first transition state in the aqueous oxidation of the In-As bond of In(OH)2(H2O)-AsH2 (a cluster model of InAs) by Cl2, 3 further explicit waters, etchant at 1 mol/L, multistep oxidation; at this point: In-Cl forms, As-Cl forms and Cl-Cl breaks by B3LYP-D4/C-PCM => In-As distance (bond to the leaving group) 2.612 Å, magnitude of the imaginary frequency 69 cm-1, In-Cl distance (forming bond) 4.809 Å, angle between the forming bond and the bond to the leaving group 87 degrees
bixbyite yttrium sesquioxide, carbon replacing yttrium (CY), 24d site, coordinated by 6 O at 2.28 Å on average, elemental reservoirs by r²SCAN with HSE06 band edges (remark: not checked against measurements) => formation energy with Fermi level in mid gap 9.12 eV, most stable charge with Fermi level in mid gap 1 e
CH3N(CH3)CHC(CH2)O* -> CH3N(CH2)CHC(CH2)O* + H* on δ-Ni2Si(100) with Ni termination, in the b < a < c setting by harmonic transition-state theory on r²SCAN+rVV10//rev-vdW-DF2 (remark: the same calculation in rev-vdW-DF2 missed its lab check on barriers) => log10 of the forward rate constant in s⁻¹ (200 °C) 4.0, log10 of the forward rate constant in s⁻¹ (300 °C) 5.6, log10 of the forward rate constant in s⁻¹ (400 °C) 6.7, log10 of the backward rate constant in s⁻¹ (300 °C, per site at unit coverages) 7.5
amorphous In-Ga-Zn oxide (In:Ga:Zn = 2:1:2), In atom (neighbours O at 2.11, 2.16, 2.16, 2.33 and 2.37 Å; H at 1.81 Å; nearest metal Zn at 3.00 Å; 1.81 Å from the defect) at interstitial H (charge -1; as H on metal; nearest metals In at 1.8 Å, In at 2.0 Å, In at 3.0 Å, Ga at 3.0 Å and Zn at 3.2 Å) by r²SCAN ΔSCF (remark: not checked against measurements; a learned potential made the glass; usually not the lowest form at this charge; without the cell's charged background, about 0.2 eV higher per unit of positive charge) => core-level In 3d binding-energy shift (relative to its element's mean in the defect-free film) -0.16 eV
SiICH2CHCH2* → CH2CHCH2* + SiI* on Si-terminated IrSi(011) (lattice parameters b < a < c) by RPBE//rev-vdW-DF2 => activation barrier from the adsorbed reactant 0.96 eV
amorphous InGaZnO4 of low density (5.24 g/cm³), Ga atom (bonded to 4 O; 2.99 Å from the defect) at interstitial H (charge -1; as H on metal; nearest metals Zn at 1.6 Å, Zn at 1.7 Å, Ga at 3.0 Å, In at 3.1 Å and Zn at 3.1 Å) by HSE06 on r²SCAN geometries (remark: such values missed their lab check; a learned potential made the glass; usually not the lowest form at this charge; includes a lasting rearrangement of the glass) => quadrupole coupling C_Q of ⁷¹Ga 19.8 MHz
β-trisilicon tetranitride, silicon-on-nitrogen antisite (SiN), charge-state-specific ground-state geometry by hybrid DFT (HSE06) (remark: its two charges lie on unlike sites or axes; not checked against measurements) => transition level above valence band (+1/-1) 3.23 eV, pressure coefficient of the transition level's height above the valence band (+1/-1) -11 meV/GPa, pressure coefficient of the transition level's depth below the conduction band (+1/-1) 25 meV/GPa
gas-phase dissociative electron attachment e⁻ + NEtMe2 → CH3N(CH2)CH2CH3 + H⁻, parent molecule: ethyldimethylamine by r²SCAN-D4//ωB97X-D3(BJ) (remark: not checked against measurements) => thermochemical threshold energy at 0 K 3.02 eV
pentamolybdenum trisilicide (Mo5Si3) [I4/mcm], randomly distributed Si vacancies, 17% of Si sites, equivalent to 6.2 per 100 total lattice sites, no thermal vibrations, isotropic average by PBEsol + Kubo-Greenwood (remark: not checked against measurements; may be somewhat high, as the method gives the perfect crystal a resistivity too) => residual resistivity 91.4 μΩ cm, residual resistivity per defect concentration 15 μΩ cm per % of sites
near-interfacial V_O center in the Al2O3 (amorphous)/β-Ga2O3(-201) stack, 5.0 Å into the amorphous Al2O3 from interface 1, total charge +1, reaction: H in the O vacancy → the vacancy + H on a nearby anion by r²SCAN + harmonic transition-state theory (remark: one path at one site in one model; only H's modes are counted; no tunnelling; not checked against measurements) => kinetic isotope effect on the reverse rate, hydrogen over deuterium (at 125 °C) 3.9, kinetic isotope effect on the reverse rate, hydrogen over deuterium (at 400 °C) 2.4
gaseous RuFCl2, name: dichlorofluororuthenium by r²SCAN-D4//ωB97X-D3(BJ) => electronic energy of the doublet relative to the quartet 0.59 eV
amorphous In-Ga-Zn oxide (In:Ga:Zn = 1:1:4), Zn atom (bonded to 4 O; 3.69 Å from the defect) at interstitial H (charge +1; as a hydroxyl; nearest metals Zn at 2.3 Å, Zn at 2.4 Å, Zn at 2.4 Å, Zn at 2.6 Å and Zn at 2.7 Å) by HSE06 on r²SCAN geometries (remark: such values missed their lab check; a learned potential made the glass; includes a lasting rearrangement of the glass) => quadrupole coupling C_Q of ⁶⁷Zn -33.6 MHz
CoSi2/Al0.67Sc0.33N/CoSi2 stack in short circuit ((0001)-oriented wurtzite film, Si-terminated (111) electrodes), 8 cation planes thick, ordered alloy with zigzag chains of the rarer cation, fluorite-type CoSi2 strained to fit the film, abrupt single-domain model, at the interface that the polarization points away from by r²SCAN+rVV10 (remark: not checked against measurements; an electrode reconstructed) => areal density of contacts from the film's Sc to the electrode's Si 6.0 per nm², shortest length of contacts from the film's Sc to the electrode's Si 2.73 Å, mean length of contacts from the film's Sc to the electrode's Si 2.89 Å
amorphous multicomponent oxide with In, Ga and Zn cations in a mole ratio of 5:1:6, Zn atom (with a share of the trapped electrons; neighbours O at 1.91, 2.12 and 2.13 Å; nearest metal Zn at 2.39 Å; 4.11 Å from the defect) at interstitial H (charge -1; as a hydroxyl; nearest metals Zn at 2.3 Å, Zn at 2.4 Å, Zn at 2.8 Å, Zn at 2.8 Å and In at 2.8 Å) by DFT (r2SCAN) (remark: not checked against measurements; a learned potential made the glass; it may ionize in a larger cell; metals trap two of the electrons, and in HSE06 such forms are almost never as stable as charge +1; includes a lasting rearrangement of the glass; without the cell's charged background, about 0.2 eV higher per unit of positive charge; with the core hole its sign may differ) => initial-state Zn 1s binding-energy shift (relative to its element's mean in the defect-free film) 1.03 eV, initial-state Zn 1s binding-energy shift (relative to the same atom without the defect) 0.86 eV
layered hexagonal phase of GaN with a scandium cation fraction of 25%, constrained to stay flat, epitaxially strained to the (0001) plane of the wurtzite phase at +1% biaxial strain, single Ga36Sc12N48 SQS by HSE06 on r²SCAN+rVV10 geometries (remark: not checked against measurements) => highest filled level relative to the wurtzite film's (aligned at the anions) 0.70 eV, lowest empty level relative to the wurtzite film's (aligned at the anions) 0.29 eV
Ge4 La3 Li4 [Immm], r2SCAN-optimized geometry with lattice parameters a < b < c by LAK + Boltzmann transport with a constant mean free path (remark: not checked against measurements) => transverse orbital magnetoresistance Δρ/ρ (averaged over three axes, with field times mean free path at 100 T nm) 2.9 %, transverse orbital magnetoresistance Δρ/ρ (averaged over three axes, with field times mean free path at 1000 T nm) 60 %, longitudinal orbital magnetoresistance Δρ/ρ (averaged over three axes, with field times mean free path at 100 T nm) 1.2 %, longitudinal orbital magnetoresistance Δρ/ρ (averaged over three axes, with field times mean free path at 1000 T nm) 19 %